First-principles data

With rev-vdW-DF2, we obtain for an adlayer of NH2 on Si-terminated hexagonal MoSi2(10-11) (1.07 nm² cell) (remark: not checked against measurements) an average formation energy per adsorbed species at 0.9 per square nanometre, relative to NH3 and H2 in the gas phase of -1.24 eV and an average formation energy per adsorbed species at 3.7 per square nanometre, relative to NH3 and H2 in the gas phase of -0.99 eV.

With optB88-vdW//rev-vdW-DF2, we obtain for the CH3CH(CH3)O* adlayer on C49-TiSi2(021) (Si termination, a < c < b) (1.36 nm² of surface per periodic cell) (remark: not checked against measurements; a forced packing, past saturation; may be far too high, as forms that rebuild the surface were set aside) an E_f/adsorbate (mean) at 7.4 per nm², gas references CH4, H2O and H2 of 1.78 eV.

With optB88-vdW//rev-vdW-DF2, we obtain for an adlayer of atomic C on Ni(111) (0.85 nm² cell) (remark: not checked against measurements; the surface itself rearranges; at best metastable in rev-vdW-DF2; may be far too high, as forms that rebuild the surface were set aside) an average formation energy per adsorbed species at 11.8 per square nanometre, relative to CH4 and H2 in the gas phase of 1.75 eV.

Calculations on an adsorbed CN layer on the Si-terminated (210) surface of HfSi (lattice constants b < c < a) (1.07 nm² of surface per periodic cell) with rev-vdW-DF2 (remark: not checked against measurements; the surface itself rearranges; at best metastable in rev-vdW-DF2) yield an E_f/adsorbate (mean) at 9.4 per nm², gas references CH4, NH3 and H2 of 2.58 eV.

With rev-vdW-DF2, we obtain for an adlayer of atomic Mo on Mo(111) (1.2 nm² of surface per periodic cell) (remark: not checked against measurements; lies above a mixture of thinner and denser layers in rev-vdW-DF2) an average formation energy per adsorbate at a coverage of 3.3 nm⁻², relative to bulk Mo of 0.14 eV, an average formation energy per adsorbate at a coverage of 7.5 nm⁻², relative to bulk Mo of 0.05 eV, an average formation energy per adsorbate at a coverage of 9.2 nm⁻², relative to bulk Mo of 0.13 eV, an average formation energy per adsorbate at a coverage of 11.6 nm⁻², relative to bulk Mo of 0.03 eV and an average formation energy per adsorbate at a coverage of 13.3 nm⁻², relative to bulk Mo of 0.05 eV.

Calculations on CHC-covered Rh(111) (1.01 nm² of surface per periodic cell) with r²SCAN+rVV10//rev-vdW-DF2 (remark: the surface itself rearranges; the slab's lower magnetic state isn't used) yield an average formation energy per adsorbed species at 4.0 per square nanometre, relative to CH4 and H2 in the gas phase of 2.68 eV, an average formation energy per adsorbed species at 5.0 per square nanometre, relative to CH4 and H2 in the gas phase of 2.81 eV, an average formation energy per adsorbed species at 6.0 per square nanometre, relative to CH4 and H2 in the gas phase of 2.89 eV, an average formation energy per adsorbed species at 7.0 per square nanometre, relative to CH4 and H2 in the gas phase of 3.03 eV, an average formation energy per adsorbed species at 7.9 per square nanometre, relative to CH4 and H2 in the gas phase of 3.27 eV and an average formation energy per adsorbed species at 8.9 per square nanometre, relative to CH4 and H2 in the gas phase of 3.44 eV.

With RPBE//rev-vdW-DF2, we obtain for an adlayer of EtCp on Si-terminated CoSi2(111) (1.49 nm² of surface per periodic cell) (remark: not checked against measurements; lies above a mixture of thinner and denser layers in rev-vdW-DF2) an average formation energy per adsorbed species at 3.4 per square nanometre, relative to CH4 and H2 in the gas phase of 9.02 eV.

With optB88-vdW//rev-vdW-DF2, we obtain for an adlayer of CH3O on Hf/N-terminated HfN(100) (1.03 nm² cell) (remark: not checked against measurements; the surface itself rearranges; the program warned about an electronic state) an E_f/adsorbate (mean) at 11.7 per nm², gas references CH4, H2O and H2 of -0.41 eV.

Calculations on an adlayer of Me-amd on Ni/Si-terminated NiSi(010) (axes b < a < c) (1.16 nm² cell, Me-amd: N,N'-dimethylacetamidinate) with optB88-vdW//rev-vdW-DF2 (remark: not checked against measurements) yield an E_f/adsorbate (mean) at 0.9 per nm², gas references CH4, NH3 and H2 of 2.08 eV, an E_f/adsorbate (mean) at 1.7 per nm², gas references CH4, NH3 and H2 of 2.21 eV, an E_f/adsorbate (mean) at 2.6 per nm², gas references CH4, NH3 and H2 of 2.33 eV and an E_f/adsorbate (mean) at 3.5 per nm², gas references CH4, NH3 and H2 of 2.68 eV.

With RPBE//rev-vdW-DF2, we obtain for Me-amd-covered Al/Co-terminated CoAl(110) (1.6 nm² cell, Me-amd: N,N'-dimethylacetamidinate) (remark: not checked against measurements) an E_f/adsorbate (mean) at 0.6 per nm², gas references CH4, NH3 and H2 of 4.87 eV, an E_f/adsorbate (mean) at 1.9 per nm², gas references CH4, NH3 and H2 of 5.01 eV, an E_f/adsorbate (mean) at 2.5 per nm², gas references CH4, NH3 and H2 of 5.11 eV, an E_f/adsorbate (mean) at 3.1 per nm², gas references CH4, NH3 and H2 of 5.46 eV and an E_f/adsorbate (mean) at 3.8 per nm², gas references CH4, NH3 and H2 of 5.93 eV.

Calculations on Cp-covered Ru(0001) (1.59 nm² of surface per periodic cell) with rev-vdW-DF2 (remark: not checked against measurements) yield an average formation energy per adsorbed species at 0.6 per square nanometre, relative to CH4 and H2 in the gas phase of 3.54 eV, an average formation energy per adsorbed species at 1.3 per square nanometre, relative to CH4 and H2 in the gas phase of 3.57 eV, an average formation energy per adsorbed species at 1.9 per square nanometre, relative to CH4 and H2 in the gas phase of 3.65 eV, an average formation energy per adsorbed species at 2.5 per square nanometre, relative to CH4 and H2 in the gas phase of 3.74 eV, an average formation energy per adsorbed species at 3.1 per square nanometre, relative to CH4 and H2 in the gas phase of 4.02 eV and an average formation energy per adsorbed species at 4.4 per square nanometre, relative to CH4 and H2 in the gas phase of 4.73 eV.

Calculations on a layer of nitrogen atoms adsorbed on the silicon-terminated (021) face of ZrSi2 (indexed with c < a < b) (0.92 nm² of surface per periodic cell) with r²SCAN+rVV10//rev-vdW-DF2 (remark: not checked against measurements; the surface itself rearranges) yield a mean energy of formation per adsorbate from N2(g) at 17.5 per nm² of -1.23 eV and a mean energy of formation per adsorbate from N2(g) at 18.6 per nm² of -1.23 eV.

Calculations on an adlayer of dmap on Ni-terminated δ-Ni2Si(100) (axes b < a < c) (1.57 nm² cell, dmap: 1-dimethylamino-2-propoxide) with rev-vdW-DF2 (remark: not checked against measurements; a forced packing, past saturation) yield a ⟨ΔEf⟩ per adsorbate at 3.8 nm⁻² vs. CH4(g), H2O(g), NH3(g), H2(g) of 4.03 eV.

With rev-vdW-DF2, we obtain for Si-terminated PtSi(011) bearing a CH2CHCH2 adlayer (axes b < a < c) (1.58 nm² of surface per periodic cell) (remark: not checked against measurements) an average formation energy per adsorbed species at 6.3 per square nanometre, relative to CH4 and H2 in the gas phase of 2.54 eV.

With optB88-vdW//rev-vdW-DF2, we obtain for an atomic F adlayer on Si-terminated TiSi(210) (b < c < a) (0.97 nm² of surface per periodic cell) (remark: not checked against measurements; the surface itself rearranges; at best metastable in rev-vdW-DF2; may be far too high, as forms that rebuild the surface were set aside) a mean energy of formation per adsorbate from F2(g) at 18.5 per nm² of -3.62 eV.

With rev-vdW-DF2, we obtain for an adlayer of atomic Ti on N/Ti-terminated TiN(100) (1.07 nm² cell) (remark: not checked against measurements; lies above a mixture of thinner and denser layers in rev-vdW-DF2; the program warned about an electronic state) an average formation energy per adsorbate at a coverage of 7.5 nm⁻², relative to bulk Ti of 0.53 eV and an average formation energy per adsorbate at a coverage of 13.0 nm⁻², relative to bulk Ti of 0.17 eV.

Calculations on (CH3)3CN-covered Si-terminated Mo3Si(110) (2.03 nm² of surface per periodic cell) with optB88-vdW//rev-vdW-DF2 (remark: not checked against measurements) yield an E_f/adsorbate (mean) at 0.5 per nm², gas references CH4, NH3 and H2 of 1.70 eV, an E_f/adsorbate (mean) at 1.0 per nm², gas references CH4, NH3 and H2 of 1.67 eV, an E_f/adsorbate (mean) at 1.5 per nm², gas references CH4, NH3 and H2 of 1.66 eV, an E_f/adsorbate (mean) at 2.0 per nm², gas references CH4, NH3 and H2 of 1.68 eV, an E_f/adsorbate (mean) at 2.5 per nm², gas references CH4, NH3 and H2 of 1.78 eV and an E_f/adsorbate (mean) at 3.0 per nm², gas references CH4, NH3 and H2 of 1.86 eV.

With r²SCAN+rVV10//rev-vdW-DF2, we obtain for an adlayer of atomic O on N-terminated ε-TaN(10-11) (1.12 nm² cell) (remark: not checked against measurements; the surface itself rearranges; lies above a mixture of thinner and denser layers in rev-vdW-DF2; may be far too high, as forms that rebuild the surface were set aside) a mean energy of formation per adsorbate from O2(g) at 13.4 per nm² of -3.43 eV.

Calculations on SiCl-covered Pt(111) (1.29 nm² of surface per periodic cell) with r²SCAN+rVV10//rev-vdW-DF2 (remark: the surface itself rearranges; at best metastable in rev-vdW-DF2) yield an E_f/adsorbate (mean) at 8.6 per nm², gas references SiH4, HCl and H2 of -2.92 eV and an E_f/adsorbate (mean) at 9.3 per nm², gas references SiH4, HCl and H2 of -2.70 eV.

Calculations on SiF-covered Ir(111) (1.03 nm² of surface per periodic cell) with rev-vdW-DF2 (remark: at best metastable in rev-vdW-DF2; lies above a mixture of thinner and denser layers in rev-vdW-DF2) yield an E_f/adsorbate (mean) at 13.6 per nm², gas references HF, SiH4 and H2 of -1.98 eV.

Calculations on an adlayer of atomic N on Si-terminated IrSi(011) (axes b < a < c) (1.57 nm² of surface per periodic cell) with rev-vdW-DF2 (remark: not checked against measurements; the surface itself rearranges) yield a mean energy of formation per adsorbate from N2(g) at 7.6 per nm² of 0.61 eV.

With r²SCAN+rVV10//rev-vdW-DF2, we obtain for CH3O-covered Al-terminated Al3Ti(110) (1.4 nm² of surface per periodic cell) (remark: not checked against measurements; the surface itself rearranges; at best metastable in rev-vdW-DF2) an E_f/adsorbate (mean) at 10.7 per nm², gas references CH4, H2O and H2 of -0.08 eV.

With r²SCAN+rVV10//rev-vdW-DF2, we obtain for CN adsorbed on Al-terminated γ-TiAl(110) (1.37 nm² of surface per periodic cell) (remark: not checked against measurements; the slab's lower magnetic state isn't used) an E_f/adsorbate (mean) at 0.7 per nm², gas references CH4, NH3 and H2 of 1.69 eV and an E_f/adsorbate (mean) at 2.9 per nm², gas references CH4, NH3 and H2 of 1.51 eV.

Calculations on adsorbed CN on the Si-terminated (112) surface of tetragonal WSi2 (1.24 nm² of surface per periodic cell) with RPBE//rev-vdW-DF2 (remark: not checked against measurements; the surface itself rearranges; may be far too high, as forms that rebuild the surface were set aside) yield an E_f/adsorbate (mean) at 11.3 per nm², gas references CH4, NH3 and H2 of 3.30 eV and an E_f/adsorbate (mean) at 12.9 per nm², gas references CH4, NH3 and H2 of 3.32 eV.